| crystal | symmetry | system | functional | remark | result |
|---|---|---|---|---|---|
| diamond-cubic germanium | Fd-3m | substitutional H dopant | HSE06 | an unsure finite-size correction; spin-orbit coupling matters here, and is left out; may be too deep; a charge may not be stable; this method missed its lab check | (-/0) charge transition level above the VBM 0.15 eV; (-/0) charge transition level below the CBM 0.61 eV; (2-/-) charge transition level above the VBM 0.38 eV; (2-/-) charge transition level below the CBM 0.37 eV |
| SiBr2 adsorbed on Si-terminated ZrSi2(021) (axes c < a < b) | - | - | detailed balance with unit sticking on optB88-vdW//rev-vdW-DF2 | the same calculation in rev-vdW-DF2 missed its lab check on binding energies; some starts fell apart, so it may be short-lived | common logarithm of the desorption rate coefficient k_des in s⁻¹ at 200 °C -6.9; common logarithm of the desorption rate coefficient k_des in s⁻¹ at 300 °C -2.8; common logarithm of the desorption rate coefficient k_des in s⁻¹ at 400 °C 0.1 |
| rock salt-type GaN:Zn,Si (16.7% Zn, 16.7% Si, relative to all cations) | - | no applied stress, one SQS realization with cell contents Ga32Zn8Si8N48 | HSE06 on r²SCAN+rVV10 geometries | not checked against measurements | ΔE_VBM with respect to the wurtzite phase (aligned at anion sites) -0.05 eV; lowest unoccupied level relative to that of the wurtzite phase, aligned at the anions -0.87 eV |
| SiO2/4H-SiC(11-20) | - | O atom (bonded to 2 Si at 1.65 Å with an angle of 123°; 0.6 Å into the amorphous SiO2 from the interface) in a stack | r²SCAN ΔSCF on HSE06 geometries | atoms' shifts narrowly missed their lab check; one small model of the interface | E_B − ⟨E_B⟩ for O 1s (average taken inside the amorphous SiO2) -0.78 eV |
| substitutional Ti on the Ta site in amorphous Ta4N5 | - | average over sites | PBEsol on r²SCAN geometries | not checked against measurements; a learned potential made the glass | E_sub (vs. bulk Ti and bulk Ta) -1.04 eV |
| a free-standing (010) film of 2 cation layers cut from polar orthorhombic (Pmn21) HfO2 | - | indexed on a 3.4 × 5.1 × 3.8 Å cell, bare | HSE06 on r²SCAN+rVV10 geometries | not checked against measurements; the k-mesh can miss a band edge | ionisation energy I (mean of top and bottom faces) 9.01 eV; average electron affinity (EA) of the top and bottom surfaces 2.71 eV; theoretical band gap (counting any surface states) 6.3 eV |
| hexagonal LaAuSn | P6_3mc | crystal structure from r2SCAN | LAK + Boltzmann transport with a constant mean free path | the same calculation in r2SCAN missed its lab check; its Fermi surface is small, so slight doping could change this greatly | ordinary Hall coefficient for B ∥ a and ω_cτ ≪ 1 at 295 K (R_H < 0 for electrons) -38.6 ×10⁻¹⁰ m³/C; 295 K low-field ordinary Hall coefficient (B along c, electrons negative, holes positive) 241 ×10⁻¹⁰ m³/C; ordinary Hall coefficient R_0 in the weak-field limit at 295 K, averaged over directions (negative for electron-like carriers) 54.7 ×10⁻¹⁰ m³/C |
| gas-phase reaction Sn(acac)2 → Sn(acac) + acac | - | acac: acetylacetonato | a collision-limit estimate on CCSD(T)//PBE0-D3(BJ) | not checked against measurements | common logarithm of an upper bound on the high-pressure-limit rate constant in s⁻¹ at 200 °C -17.8; common logarithm of an upper bound on the high-pressure-limit rate constant in s⁻¹ at 300 °C -11.1; common logarithm of an upper bound on the high-pressure-limit rate constant in s⁻¹ at 400 °C -6.4 |
| the aqueous cleavage of the Ge-H bond of Ge(GeH3)2(SiH3)-H (a cluster model of SiGe) by water | - | 3 further explicit waters, in pure water, direct path with no adduct | ωB97M-V/SMD//B3LYP-D4 | this method missed its lab check; ωB97M-V's barriers for Ge and SiGe are far above those from measured etch rates | ΔG‡(25 °C, largest rise from reactants or any earlier minimum) 195.3 kJ/mol; log10(k_Eyring/s⁻¹) per bond at 25 °C in pure water -21.4 |
| oxygen vacancy (V_O) in amorphous indium gallium zinc oxide with In:Ga:Zn = 4:2:3 | - | E_F = E_CBM, μ = ½E(O2) | HISS | a learned potential made the glass; not checked against measurements; some of its traps are shallow in r2SCAN, and may ionise in a larger cell | std. dev. of formation energy over sites, q = 0 0.38 eV |
| wurtzite AlN with Zn on 25% of the cation sites and Hf on 25% of the cation sites | - | stress-free, one quasi-random Al24Zn12Hf12N48 cell | r²SCAN+rVV10 | - | Bader charge of Al (average) 2.49 e; Bader charge of Zn (average) 1.09 e; Bader charge of Hf (average) 2.33 e; Bader charge of N (average) -2.10 e |
| N–Co pair (neutral atoms, isolated) | - | lowest-energy state found, separate α and β spatial orbitals | scalar-relativistic CCSD(T) | unlike r2SCAN's | net unpaired electron count at an internuclear distance of 1.2 Å 0.00; net unpaired electron count at an internuclear distance of 1.3 Å 0.00; net unpaired electron count at an internuclear distance of 1.4 Å 0.00 |
| a parallel bilayer of HfS2 on GaS midway between AbbA BcA and AbbA CaB stacking | - | sites lettered from the bottom, anions in capitals, strained to a common lattice | optB86b-vdW | not checked against measurements; sensitive to the choice of valence shells | total energy with respect to AbbA BcA stacking 18.06 meV per unit cell; vertical distance between the nearest atomic planes of adjacent layers 3.166 Å |
| transition state of the gas-phase silylation Ni(CH2CHCH2)Cp + SiH4 → Ni(CH2CHCH2)(SiH3) + CpH | - | singlet pathway | ωB97X-D3(BJ) | - | interatomic distance R(H-C) of the incipient bond 1.50 Å; BO_Mayer(H–C) of the forming bond 0.40 |
| amorphous indium gallium zinc oxide with an atomic ratio of In:Ga:Zn = 1:3:6 | - | O atom (bonded to 1 In, 1 Ga and 1 Zn; 2.83 Å from the defect) at an O vacancy (charge 0; the missing O was bonded to 1 Ga and 2 Zn; nearest metals Zn at 1.6 Å, Ga at 1.6 Å, Zn at 2.2 Å, Zn at 2.6 Å and Ga at 3.3 Å) | LAK on r²SCAN geometries | such values missed their lab check; a learned potential made the glass | electric quadrupole coupling constant C_Q of the O-17 nucleus 4.32 MHz |
| bare Ru(0001) | - | tetrakis(ethylmethylamido)hafnium adsorbed, 1.01 nm² cell | rev-vdW-DF2//r²SCAN+rVV10 | this method missed its lab check on desorption; crowded by its periodic images | ΔE_ads for the molecularly adsorbed state (negative = stable) -3.09 eV |